amorphous InGaZnO4, Ga atom (bonded to 4 O; 3.30 Å from the defect) at an O vacancy holding two H (charge +2; as one H on metal and a hydroxyl; the missing O was bonded to 1 In, 1 Ga and 1 Zn; nearest metals Zn at 1.9 Å, Ga at 2.0 Å, In at 2.5 Å, Ga at 2.7 Å and Ga at 3.1 Å)
functional: DFT-r2SCAN
remark: such values missed their lab check; a learned potential made the glass
quadrupole coupling C_Q of ⁷¹Ga: 13.5 MHz
field-gradient asymmetry η: 0.76